Calculated properties

At the r2SCAN meta-GGA level, Ba2LuTaO6 (space group P2_1/c) shows a mean atomic volume of 14.9 Å^3/atom. According to r2SCAN meta-GGA, BaPbAu2Cl4F2 (space group Cmm2) has a formation enthalpy of -1.78 eV per atom. At the DFT (PBE) level, K2PtBr4 (space group P4/mmm) shows a mean atomic volume of 36.0 Å^3/atom. At the DFT (PBE) level, RbAu (space group P6_3/mmc) shows a formation enthalpy of -0.21 eV per atom. At the r²SCAN+U level, Co3Fe2F15 (space group C2/c) shows a mean atomic volume of 12.3 Å^3/atom. At the r2SCAN meta-GGA level, BaRhGe3 (space group I4mm) shows a mean atomic volume of 21.2 Å^3/atom. At the r2SCAN meta-GGA level, Cr2UO6 (space group P-31m) shows a mass per unit volume of 7.29 g/cm³, a signed distance to the hull of all other phases (positive above) of -18 meV/atom and an atomization energy per atom of 6.09 eV per atom. In experiments on Cr2UO6 (phase not stated), the density is 7.31 g/cm³ (calculated from X-ray cell, powder X-ray diffraction). According to r2SCAN meta-GGA, MnCuBe2 (space group Fm-3m) has a mean atomic volume of 10.2 Å^3/atom. At the r2SCAN meta-GGA level, LiSiBO4 (space group P1) shows a magnetic moment of 0.00 μB/atom. According to r²SCAN+U, TlMnZrF7 (space group Cmcm) has a mass per unit volume of 5.29 g/cm³ and a signed distance to the hull of all other phases (positive above) of -7 meV/atom. According to r2SCAN meta-GGA, BaBe2(BO3)2 (space group P-1) has a magnetic moment of 0.00 μB/atom. At the r2SCAN meta-GGA level, U3TaN4 (space group I4/mmm) shows a maximum local moment m_max of 1.35 Bohr magnetons, a magnetisation μ_0M of 0.48 T, an unsigned degree of spin polarisation at E_F of 60 % and a ferromagnetic stabilization energy relative to the lowest competing magnetic order of 5 meV per magnetic atom. At the r²SCAN+rVV10 level, K3Na2Se4I (space group R3m) shows a magnetic moment of 0.00 μB/atom. At the G₀W₀@HSE06 level, Sc2AlO3N (space group R3m) (start: HSE06) shows a min. E_g^dir (G0W0, HSE06 start) of 5.29 eV and an E_g^dir − E_g (HSE06+G0W0) of 0.88 eV. At the r2SCAN meta-GGA level, TlAgF6 (space group P-1) shows a mass per unit volume of 5.84 g/cm³ and an atomization energy per atom of 2.82 eV per atom. According to HSE06 hybrid DFT, Ca3AlSb3 (space group Pnma) has a calculated smallest direct gap of 0.97 eV. At the r2SCAN meta-GGA level, PbHfS3 (space group Pnma) shows a rigidity modulus of 39 GPa and an elastic modulus (E) of 102 GPa. At the r²SCAN+rVV10 level, Tl3PbF5 (space group I4) shows a mass per unit volume of 8.07 g/cm³, a signed distance to the hull of all other phases (positive above) of 96 meV/atom and an atomization energy per atom of 3.65 eV per atom. At the r²SCAN+U level, Ac2NiMnO6 (space group C2/m) shows a mean atomic volume of 12.2 Å^3/atom. According to HSE06 hybrid DFT, rhombohedral NaN3 has a calculated smallest direct gap of 5.92 eV, a mass per unit volume of 1.81 g/cm³ and a signed distance to the hull of all other phases (positive above) of -4 meV/atom. Measurements on NaN3 (R-3m) find a density of 1.846 g/cm³ (F5_1, trigonal). At the DFT (PBE) level, CsCuMn2S3 (space group Fmmm) shows a mass per unit volume of 3.88 g/cm³, a signed distance to the hull of all other phases (positive above) of -27 meV/atom and an atomization energy per atom of 3.81 eV per atom. At the r2SCAN meta-GGA level, MgAu2Ga2Sn (space group P4_2/nnm) shows a mass per unit volume of 9.03 g/cm³, a signed distance to the hull of all other phases (positive above) of 60 meV/atom, an atomization energy per atom of 3.20 eV per atom and a Fermi-level density of states of 0.32 per eV per atom. At the r²SCAN+U level, Mn2FeO5(OH) (space group P2_1) shows a calculated smallest direct gap of 0.97 eV. According to r2SCAN meta-GGA, Sc2Co3Al (space group R32) has a mean atomic volume of 14.6 Å^3/atom. At the r2SCAN meta-GGA level, Lu3O4I (space group Cmcm) shows a mean atomic volume of 15.5 Å^3/atom. According to r²SCAN+U, thortveitite-type Mn2As2O7 has a calculated band gap of 2.40 eV. According to r2SCAN meta-GGA, Sr3Y2Si3O12 (space group Ia-3d) has a magnetic moment of 0.00 μB/atom. According to r²SCAN+rVV10, IrSCl (space group R3m) has a formation enthalpy of -0.58 eV per atom. According to r2SCAN meta-GGA, Cs2Cu3HfF12 (space group R-3m) (remark: the magnetic order is undecided) has a magnetic moment of 0.06 μB/atom. According to r2SCAN meta-GGA, SrS2 (space group I4/mcm) has an ε_∞ (r2SCAN) of 5.00. At the r2SCAN meta-GGA level, Tm2Ir3Cu (space group Cm) (remark: 4f moments left out) shows a magnetic moment of 0.00 μB/atom. At the DFT (PBE) level, Tl3AsSe3 (space group R3m) (no spin) shows a formation enthalpy of -0.32 eV per atom.